Ag2Se [Pnma] was studied in r²SCAN + spin-orbit coupling, where its magnitude of the valence-band spin splitting equals 0.00 meV, its valence-band spin-splitting constant equals 0.00 eV Å, its conduction-band spin splitting equals 0.00 meV and its k-linear conduction-band spin-splitting coefficient equals 0.00 eV Å.
ZnC<sub>4</sub>N<sub>4</sub>H<sub>2</sub>S<sub>6</sub> [Pbcn, orthorhombic] was studied in r²SCAN + spin-orbit coupling, where its magnitude of the valence-band spin splitting equals 0.00 meV, its valence-band spin-splitting constant equals 0.00 eV Å, its conduction-band spin splitting equals 0.00 meV and its k-linear conduction-band spin-splitting coefficient equals 0.00 eV Å.
YCuZnP<sub>2</sub> [P3m1, trigonal] was studied in r²SCAN + spin-orbit coupling, where its magnitude of the valence-band spin splitting equals 0.00 meV, its valence-band spin-splitting constant equals 0.07 eV Å and its conduction-band spin splitting equals 0.00 meV.
Within r²SCAN + spin-orbit coupling, La<sub>2</sub>SiCl<sub>2</sub> [P-3m1, trigonal] is found to have a magnitude of the valence-band spin splitting of 0.00 meV, a valence-band spin-splitting constant of 0.00 eV Å, a conduction-band spin splitting of 0.00 meV and a k-linear conduction-band spin-splitting coefficient of 0.00 eV Å.
RbBrF<sub>2</sub> [R-3m, rhombohedral] was studied in r²SCAN + spin-orbit coupling, where its magnitude of the valence-band spin splitting equals 0.00 meV, its valence-band spin-splitting constant equals 0.00 eV Å, its conduction-band spin splitting equals 0.00 meV and its k-linear conduction-band spin-splitting coefficient equals 0.00 eV Å.
Within r²SCAN + spin-orbit coupling, MgZn2TeO6 [C2/c] is found to have a magnitude of the valence-band spin splitting of 0.00 meV, a valence-band spin-splitting constant of 0.00 eV Å, a conduction-band spin splitting of 0.00 meV and a k-linear conduction-band spin-splitting coefficient of 0.00 eV Å.
Within r²SCAN + spin-orbit coupling, C<sub>8</sub>H<sub>7</sub>ClN<sub>2</sub> [C2/c, monoclinic] is found to have a magnitude of the valence-band spin splitting of 0.00 meV, a valence-band spin-splitting constant of 0.00 eV Å, a conduction-band spin splitting of 0.00 meV and a k-linear conduction-band spin-splitting coefficient of 0.00 eV Å.
YAg<sub>2</sub>InS<sub>4</sub> [Imma, orthorhombic] was studied in r²SCAN + spin-orbit coupling, where its magnitude of the valence-band spin splitting equals 0.00 meV, its valence-band spin-splitting constant equals 0.00 eV Å, its conduction-band spin splitting equals 0.00 meV and its k-linear conduction-band spin-splitting coefficient equals 0.00 eV Å.
Within r²SCAN + spin-orbit coupling, trigonal Cs₃Rb₂CeF₉ [No. 164] is found to have a magnitude of the valence-band spin splitting of 0.00 meV, a valence-band spin-splitting constant of 0.00 eV Å, a conduction-band spin splitting of 0.00 meV and a k-linear conduction-band spin-splitting coefficient of 0.00 eV Å.
calcium ferrite-type MgAl<sub>2</sub>O<sub>4</sub> [Pnma, orthorhombic] was studied in r²SCAN + spin-orbit coupling, where its magnitude of the valence-band spin splitting equals 0.00 meV, its valence-band spin-splitting constant equals 0.00 eV Å, its conduction-band spin splitting equals 0.00 meV and its k-linear conduction-band spin-splitting coefficient equals 0.00 eV Å.
Within r²SCAN + spin-orbit coupling, C<sub>3</sub>H<sub>10</sub>Br<sub>3</sub>HgN [P2<sub>1</sub>/c, monoclinic] is found to have a magnitude of the valence-band spin splitting of 0.00 meV, a valence-band spin-splitting constant of 0.00 eV Å, a conduction-band spin splitting of 0.00 meV and a k-linear conduction-band spin-splitting coefficient of 0.00 eV Å.
Within r²SCAN + spin-orbit coupling, C8H18S2Te [C2/c] is found to have a magnitude of the valence-band spin splitting of 0.00 meV, a valence-band spin-splitting constant of 0.00 eV Å, a conduction-band spin splitting of 0.00 meV and a k-linear conduction-band spin-splitting coefficient of 0.00 eV Å.